{"formula": "CuAu-ordered GaP0.5As0.5", "xc": "PBE0", "theoretical smallest direct gap [eV]": 2.671, "experiment": "GaP0.5As0.5 (alloy, F-43m): smallest direct gap = 2.04 eV (polycrystal, 1e+17 carriers per cm³, 300 K, electroreflectance)"}
{"formula": "monoclinic HfWO5", "sg": "Pm", "case": "under biaxial strain of +1.5% in the (100) plane", "xc": "GGA-PBEsol", "energy relative to the unstrained cell [meV/atom]": 3.588, "mean in-plane stress, positive in tension [GPa]": 3.233}
{"formula": "L12 PtNi3", "sg": "Pm-3m", "xc": "GGA-PBEsol", "volume [Å³/atom]": 12}
{"formula": "hexagonal Ti5Sn3", "sg": "P6_3/mcm", "xc": "GGA-PBE", "lattice constant a [Å]": 8.077, "lattice constant c [Å]": 5.445, "density [g/cm³]": 6.427, "mean distance to the nearest neighbour [Å]": 2.755, "shortest distance from Sn to its first shell of neighbours [Å]": 2.765, "longest distance from Sn to its first shell of neighbours [Å]": 3.237, "experiment": "a = 8.07, c = 5.46 Å (D8_8)"}